DFT results

| crystal | case | method | remark | ΔE_rem (minimum over sites found, any ligands supplied by the surface) [eV] |
|---|---|---|---|---|
| Ge(111) terminated with 1 ML H (one per top Ge atom) and loaded with 0.8 HF/nm² | removal of one surface atom as GeF(g), 1.25 nm² surface cell | HSE06//r2SCAN+rVV10 | not checked against measurements; a rebuilt layer, which a real surface needn't reach; an upper bound | 5.02 |
| 4H-SiC(112̄0), clean before adsorbing 11.2 F nm⁻² | removal of one surface atom as CF4(g), 1.07 nm² surface cell | RPBE//r2SCAN+rVV10 | not checked against measurements; a rebuilt layer, which a real surface needn't reach; an upper bound | 7.06 |